Q: What does r2SCAN give for F-43m SiGe containing 8.7×10²⁰ cm⁻³ of Sb_Ge defects (3.7% of Ge sites) (neutral dopants arranged periodically in an ordered alloy, cell fixed to the undoped r2SCAN cell) (remark: not checked against measurements)?
A: The average linear lattice strain if the cell were allowed to relax is 0.246 %, the linear lattice strain per unit dopant concentration is 2.83 Å3 and the calculated bandgap variation arising from impurity-induced lattice strain alone is 0.011 eV.